DFT results

At the rev-vdW-DF2 level, atomic Al adsorbed on Al/Sc-terminated Al3Sc(111) precovered with 16.4 Al per nm² (slab cell with a surface area of 1.16 nm²) (remark: the surface itself rearranges; the layer rearranges into a lower form than its reference; an adsorbed state may be short-lived) shows a shortest Al(adsorbate)–Al(surface) bond length of 2.67 Å.
At the rev-vdW-DF2 level, Al(CH3)2 adsorbed on Al-terminated θ-CuAl2(001) precovered with 2.2 acac per nm² (1.83 nm² cell, acac: acetylacetonate) (remark: the surface itself rearranges; the layer has a lower arrangement that the search missed) shows a shortest Al(adsorbate)–Al(surface) bond length of 2.68 Å, a longest Al-C bond length in the adsorbate of 1.99 Å and an intra-adsorbate C–H bond length of 1.10 Å.